First-principles data

When the half-Heusler TaCoSn (100) surface (spin-paired calculation) is calculated with r2SCAN, the surface energy per unit area is 2.51 J/m^2. When the spinel Ag2MoO4 (100) surface is calculated with r²SCAN+rVV10 (remark: may be polar), the surface energy per unit area is 1.01 J/m^2. We ran r²SCAN+rVV10 on the V3Mn4Al (010) surface (Pmmm, #47) and found that its surface energy per unit area is 2.44 J/m^2. We ran r2SCAN on the La3IrSn (102) surface (Pnma, #62) (remark: perhaps lowered by a distortion) and found that its surface energy per unit area is 0.83 J/m^2. We ran r²SCAN+U on the CuP3O9 (100) surface (P212121, #19) (remark: perhaps lowered by a distortion) and found that its surface energy per unit area is 0.62 J/m^2. When the (110) surface of Sc2Ni4Ga3 (Cmce) (no spin) is calculated with r2SCAN, the surface energy per unit area is 1.57 J/m^2. When the Pd25Ge9 (10-11) surface (P-3, #147) is calculated with r²SCAN+rVV10, the surface energy per unit area is 1.77 J/m^2. We ran r²SCAN+rVV10 on the Cs5ReO6 (20-1) surface (C2/m, #12) (remark: may be polar) and found that its surface energy per unit area is 0.48 J/m^2.